Computed values

- ZrMo2O8 in #163: r2SCAN+rVV10 highest zone-centre vibrational wavenumber excluding the longitudinal-optical (LO) shift 1021 1/cm, wavenumber of the most intense Raman band in the 700–1400 cm⁻¹ region 768 1/cm, differential Raman cross-section per unit volume of the most intense peak between 700 and 1400 cm⁻¹ 383.9 10⁻⁹ per cm and steradian, peak area of the strongest Raman mode in the 700–1400 cm⁻¹ region normalized to the area of the entire spectrum 23 %, total Raman scattering efficiency in the 700–1400 cm⁻¹ range (excluding LO modes) 1102.9 10⁻⁹ per cm and steradian
- CaSiO3 in Pbca: r²SCAN highest zone-centre vibrational wavenumber excluding the longitudinal-optical (LO) shift 1147 1/cm, fraction of the full-spectrum IR intensity in the strongest line between 770 and 1250 cm⁻¹ 12 %, IR intensity of the strongest mode between 770 and 1250 cm⁻¹ 414 km/mol per formula unit, summed intensity of all IR-active modes within 770–1250 cm⁻¹ per unit volume 31.85 km/mol per Å³
- BaLu2O4 in #62: r²SCAN highest zone-centre vibrational wavenumber excluding the longitudinal-optical (LO) shift 581 1/cm, differential Raman cross-section per unit volume of the most intense peak between 120 and 400 cm⁻¹ 21.8 10⁻⁹ per cm and steradian, peak area of the strongest Raman mode in the 120–400 cm⁻¹ region normalized to the area of the entire spectrum 13 %, total Raman scattering efficiency in the 120–400 cm⁻¹ range (excluding LO modes) 112.5 10⁻⁹ per cm and steradian
- rock-salt YP: r²SCAN highest zone-centre vibrational wavenumber excluding the longitudinal-optical (LO) shift 236 1/cm, minimum optical vibrational frequency 236 1/cm, frequency ω for in-phase motion of yttrium and its periodic copies 120.2 1/cm